At the MACE-MPA-0 (machine-learned potential) level, titanium niobium vanadium nitride (Ti₂Nb₂VN₅) in R3m, No. 160 (+1.5% biaxial strain parallel to (0001)) shows an energy relative to the unstrained cell of 4.279 meV/atom and a mean in-plane stress, positive in tension of 4.488 GPa.